Calculations on NaSn4S8 in C2/m with G₀W₀@r2SCAN yield a narrowing of the bands at the Fermi level by G0W0 from r2SCAN of -1 %, an occupied bandwidth by G0W0 from r2SCAN of 0.40 eV and a quasiparticle weight Z at the Fermi level by G0W0 from r2SCAN of 0.617.
With r²SCAN, we obtain for La3Cu2 in I4/mmm a net moment of 0.0 μB per atom.
With r2SCAN+rVV10, we obtain for Ga2Si2O7 in P21/c a volume of 11 Å³ per atom.
With r²SCAN, we obtain for Ra3Ga in P63/m a bulk modulus of 12 GPa.
Calculations on SnTe2 in I-42d with r²SCAN yield a density of 5.17 g/cm³, an energy above competing phases of 30 meV/atom and a cohesive energy of 2.75 eV/atom.
Calculations on In6ReO12 in R-3 with r2SCAN with the gap of HSE06, with independent particles yield a film's extinction coefficient k at 248 nm of 1.17 and a film's refractive index n at 248 nm of 2.05.
With isotropic Eliashberg theory in r2SCAN, we obtain for Nb5Al2C3 in R-3m a superconducting temperature by isotropic Eliashberg theory in r2SCAN, with any correction for spin-orbit coupling of 0.2 K.
Calculations on monoclinic CaGe2O5 with r2SCANh yield a static permittivity of 11. When CaGe2O5 (phase not stated) is measured, the static permittivity is 10.9 (ceramic, at 10 GHz).
Calculations on Lu2V2O7 in P-1 (temperature: 300, mass of: Lu, mass: 114.8) with Boltzmann equation in r2SCAN+U, with Lu's mass set to 114.8 yield a mean width of the phonons, as a share of their frequency, at 300 K by the Boltzmann equation in r2SCAN+U, with one element's mass changed of 1.80 %, a share of the lattice thermal conductivity that is tunnelling between modes at 300 K by the Boltzmann equation in r2SCAN+U, with one element's mass changed of 7.00 %, a share of the heat-carrying phonons' scattering that is by four-phonon collisions at 300 K by the Boltzmann equation in r2SCAN+U, with one element's mass changed of 5.0 % and a free path beyond which half of the heat is carried at 300 K by the Boltzmann equation in r2SCAN+U, with one element's mass changed of 46.5 nm.
With r2SCAN with the gap of HSE06, with independent particles, we obtain for Sr2GaGeN in P21/m a film's extinction coefficient k at 248 nm of 1.72 and a film's refractive index n at 248 nm of 2.05.
With r2SCAN0, we obtain for calcium ferrite-type MgAl2O4 a calculated band gap of 8.8 eV.
With r2SCAN, from the optical spectrum, we obtain for Heusler Co2HfSn in Fm-3m a plasma energy of the free electrons of 3.26 eV.
With r2SCAN+rVV10, we obtain for LaAgZnAs2 in P2/m a volume of 22 Å³ per atom.
With r²SCAN, we obtain for Na2PtO2 in Immm a shear modulus of 31 GPa and a Young's modulus of 83 GPa.
With r²SCAN, we obtain for the (021) LiSc4Ge4 surface in Pnma a work function of 3.7 eV.
With r2SCAN+rVV10, for the best-conducting or the mean polarisation, we obtain for Sr6Sb3O in Cmc21 (remark: above a zero of ε1 at 0.77 eV that is too damped to count) an energy of the lowest plasmon for the best-conducting or the mean polarisation of 10.88 eV.
With r²SCAN, we obtain for the (11-20) surface of gamma-MoC in P-6m2 a work function of 4.2 eV. As measured, MoC (phase not stated) has a work function of 3.8 eV.
With Meep, on r2SCAN, we obtain for Mg2AuGa3 in P3m1 a contrast of the mask's dense lines of 93.8 % and a mask's difference in best focus between two pitches of 17.8 nm.
With r²SCAN, we obtain for RaAl2O4 in P6322 a volume of 15 Å³ per atom.
With r²SCAN, we obtain for Ti4AgIn in Cmmm an energy of formation of -0.1 eV per atom.
With r²SCAN, we obtain for Rb4CdBr6 in R-3c a net moment of 0.0 μB per atom.
With r2SCANh, we obtain for Ba5Nb2O10 in Cmc21 a calculated band gap of 4.0 eV.
Calculations on rhombohedral LaAlO3 in R-3c with HSE yield an energy of formation of -3.4 eV per atom. Experiment gives LaAlO3 (R-3c) a formation enthalpy of -3588 kJ/mol for La2Al2O6 (298 K).
With r²SCAN, we obtain for Nb2GaC MAX phase a share of the positive part of the expansion at 300 K that modes with a negative Grüneisen parameter cancel, by r2SCAN of 0.00 % and a mean linear thermal expansion at 300 K in the full quasi-harmonic approximation by r2SCAN of 7.1 10⁻⁶/K.